DFT results

With r2SCAN meta-GGA, we obtain for Al2RePa in P21/m an electrons per atom (filled shells, Al 3p) of 1.9 and a band centre from the Fermi level (filled shells, Al 3p) of -3.27 eV.

Calculations on C18H22N2O6 in C2 with r2SCAN+rVV10 yield an electrons per atom (filled shells, C 2p) of 2.7, a band centre from the valence band top (filled shells, C 2p) of -5.65 eV, an electrons per atom (filled shells, H 1s) of 0.7, a band centre from the valence band top (filled shells, H 1s) of -5.70 eV, an electrons per atom (filled shells, O 2p) of 4.4 and a band centre from the valence band top (filled shells, O 2p) of -4.12 eV.